Simulation summary

[HSE06] Si dangling bond (backed by three O) with added H near the interface of SiO2 on Si(001) under 1.5% biaxial compression, 3.3 Å into the amorphous SiO2 from interface 2 (remark: one site in one model; a lower structure may be missing; this method missed its lab check): EB for H relative to H_i 5.6 Å into a-SiO₂ (EF at Si VBM, EB > 0 bound) = 2.54 eV, H binding energy, EF at the center of the Si band gap, reference interstitial H 5.6 Å into amorphous SiO₂, positive when bound = 3.01 eV, hydrogen binding energy relative to the interstitial 5.6 Å inside amorphous SiO₂, with the Fermi level at the silicon conduction band minimum (positive if bound) = 3.48 eV